Task: estimate the r2SCAN meta-GGA result for Ga7P2As3Sb2 (No. 8) (at 2 GPa).
Answer: median energy of the optical transitions 4.200 eV

Task: estimate the r2SCAN+SOC result for IrCuAl2 (No. 67) (at 3 GPa).
Answer: volume 13.1 Å³ per atom

Q: What does rev-vdW-DF2 give for Sr2TeI2 (R-3m)?
A: The mean electron mass is 0.62 electron masses.

Q: What does r2SCAN meta-GGA give for LiAgAl2Sn2Se8 (Imm2)?
A: The volume is 23.6 Å³ per atom.

Task: estimate the DFT-LDA result for Fe2Co3PtNi2 (No. 65).
Answer: volume 10.9 Å³ per atom

Q: What does PET-OMat-S (machine-learned potential) give for Y2CoAuO6 (No. 148) (remark: without LO-TO splitting)?
A: The top optical phonon is 523 cm⁻¹.

Q: What does WC give for VTi2Si3C6 (P3m1) (at 6 GPa)?
A: The volume is 11.1 Å³ per atom.

Q: What does PET-OMat-S (machine-learned potential) give for TaPt3 (No. 59)?
A: The bulk modulus is 256 GPa.

Task: estimate the WC result for LaMnGe (No. 129).
Answer: net moment 0.60 μB per atom

Q: What does HSE06 hybrid DFT give for Y6ScInN8 (No. 10) (-1% biaxial strain in the (100) plane)?
A: The calculated smallest direct gap is 1.448 eV.

Task: estimate the SevenNet-l3i5 (machine-learned potential) result for Fe4CoGa5 (No. 123) (+1% biaxial strain in the (001) plane).
Answer: energy relative to the unstrained cell 0.666 meV/atom and mean in-plane stress, positive in tension 0.833 GPa

Task: estimate the HSE06 hybrid DFT result for Sr2Cu2O5 (No. 55) (-3% uniaxial strain along [001], other dimensions held) (remark: doubtful).
Answer: calculated smallest direct gap 0.967 eV

Task: estimate the DFT-LDA result for Fe2NiB (Pnma) (+4.5% shear strain between [001] and [100]).
Answer: net moment 1.05 μB per atom

Task: estimate the HSE06 hybrid DFT result for CaOF (No. 12) (+3.6% biaxial strain in the (001) plane, other dimensions held) (remark: doubtful).
Answer: hole mass (harmonic mean over directions) 6.088 m_e

Q: What does SevenNet-l3i5+D3(BJ) (machine-learned potential) give for In4AlPAs4 (Cm) (remark: without LO-TO splitting)?
A: The top optical phonon is 375 cm⁻¹.

Task: estimate the PET-OMat-S (machine-learned potential) result for HfMnRhNi (No. 216) (remark: without LO-TO splitting).
Answer: top optical phonon 192 cm⁻¹